[AM05] CuWHf2 in P4/mmm, no. 123, on the lattice of Ti2WCu: density of states within about 0.2 eV of the Fermi level = 0.774 states/eV per atom, mean Fermi velocity = 4.537 10⁵ m/s